Computed values

amorphous InGaZnO4 quenched at 270 K/ps, O atom (neighbours Ga at 1.85 Å (which has 3 O), Zn at 1.94 Å (4 O), In at 2.19 Å (6 O), Zn at 2.34 Å (4 O); 2.92 Å from the defect) at an O vacancy (charge +1; the missing O was bonded to 2 Ga and 1 Zn; nearest metals Ga at 1.8 Å, Ga at 2.0 Å, Zn at 2.5 Å, Zn at 3.1 Å and In at 3.3 Å) by r2SCAN (remark: a learned potential made the glass; this form is never the stable one in HSE06) => net s spin on the atom (in its PAW sphere) 0.003 electrons, net p spin on the atom (in its PAW sphere) 0.037 electrons
C interstitial at the asymmetric Σ27 (1 -4 1)/(-11 -4 5) grain boundary in bcc Mo (θ = 35.4°), 67 sites prescreened with a machine-learned potential, this one at rank 28 from the most stable, 0.79 solute atoms per square nanometre by r2SCAN + Landauer transport (remark: this method missed its lab check on pure metals' clean boundaries) => specific resistance added to the clean boundary's 0.020 fΩ m², specific resistance 0.964 fΩ m², mean electron reflection probability (incident from the (1 -4 1) grain) 54.4 %, mean electron reflection probability (incident from the (-11 -4 5) grain) 53.7 %, Landauer conductance per area 0.5604 ×10¹⁵ S/m²